Computed values

Compound	Symmetry	Case	Functional	Remark	Result
orthorhombic As2 La1 Pd2	Fmmm	-	PET-OMAD-S (machine-learned potential)	-	average volume per atom 19.1 Å3/atom
CaRh3Sn2	P6mm	-	LDA	doubtful	electronic density of states near the Fermi level (within about 0.2 eV) 0.497 states/eV per atom
Pb5Ge2S5Se2	R3m	-	LAK	-	calculated band gap 0.89 eV
cubic Rh1 Sn1 Zr6	Pm-3	-	SG4	-	E_f -0.39 eV/atom
rhombohedral Hf3 S5 Se1	R3	-	PET-OMat-S+D3(BJ) (machine-learned potential)	-	incompressibility 38 GPa
half-Heusler TaIrGe	-	-	GGA-PBEsol	without LO-TO splitting	ω_max(Γ) 209 cm⁻¹
tetragonal Ag1 K5 O2 S1	P4/mmm	-	r²SCAN	doubtful	direction-averaged hole mass mh (harmonic mean) 2.396 m_e
RbNa2P	Fm-3m	-	r²SCAN	-	E_f -0.36 eV/atom
cubic Li1 P1 Zn1	F-43m	at 9 GPa	HSE	-	calculated minimum vertical band gap 3.168 eV
rhombohedral Ca2 Ge1 I6	R-3m	on the lattice of Sr2GeI6	PET-OMAD-S+D3(BJ) (machine-learned potential)	without LO-TO splitting	ω_max(Γ) 219 cm⁻¹
trigonal Ag2 Ba1 S2	P-3m1	-	r²SCAN	without LO-TO splitting	ω_max(Γ) 255 cm⁻¹
TiAgZnAl	F-43m	-	OFR2	-	E_f -0.08 eV/atom
Hf2CuC	P63/mmc	-	MS-B86bl	-	electronic density of states near the Fermi level (within about 0.2 eV) 0.680 states/eV per atom
tetragonal Cu2 In1 Rh1	P4/mmm	-1.2% uniaxial strain along [001]	GGA-PBEsol	-	average volume per atom 13.9 Å3/atom
tetragonal Ag2 Ge1 P1 Sr1	I4mm	-	r²SCAN	-	E_f -0.47 eV/atom
rhombohedral In4 O9 Sr3	R32	-	SevenNet-l3i5 (machine-learned potential)	-	elastic stiffness c44 22.18 GPa; largest normal-mode wavenumber at the simulation cell's Brillouin-zone center 608.5 cm⁻¹; ν (Hill average) 0.344; polycrystalline longitudinal sound velocity 5.269 km s⁻¹; transverse wave speed cT in a polycrystalline solid 2.567 km s⁻¹; Debye characteristic temperature from elastic data 346.4 K
trigonal As4 Se7 Sn1	P-3m1	on the lattice of SnSb4Se7	r2SCAN+rVV10	-	calculated band gap 0.00 eV
orthorhombic Pb1 Si3	Fmm2	-	LDA	-	electronic density of states near the Fermi level (within about 0.2 eV) 0.074 states/eV per atom
tetragonal Ir1 Sn1 Sr1	P4/nmm	-	GGA-PBEsol	-	elastic stiffness c33 75.66 GPa; elastic stiffness c44 23.32 GPa; direction-averaged ωp 3.191 eV; ωp (basal plane) 3.258 eV; ħω_p,c 3.052 eV; product of resistivity and electron mean free path, averaged over directions 21.00 10⁻¹⁶ Ω m²
tetragonal Cs1 Mg4 P3	P4/mmm	-	GGA-PBEsol	-	incompressibility 32 GPa
tetragonal Au1 Ca4 Cu1	I422	-	HSE	-	frequency of the lowest Γ-point optical mode (negative values denote imaginary frequencies) -33.59 cm⁻¹
Fe2Pd3Cu	P4/mmm	on the lattice of Fe2Pd3Au	r2SCAN+SOC	-	electronic density of states near the Fermi level (within about 0.2 eV) 0.681 states/eV per atom; maximum local spin moment 3.319 Bohr magnetons; highest atom-resolved orbital moment mL in absolute value 0.064 Bohr magnetons
monoclinic As1 Co2 S2 Sb1	P21	+3% uniaxial strain along [001], other dimensions held	HSE	-	⟨dNN⟩ 2.325 angstrom; shortest Sb–X distance (X in the first shell) 2.447 angstrom; first-shell Sb bond distance (max.) 2.516 angstrom
monoclinic Nb5 Ti1	C2/m	-	r²SCAN	-	frequency of the lowest Γ-point optical mode (negative values denote imaginary frequencies) 108.6 cm⁻¹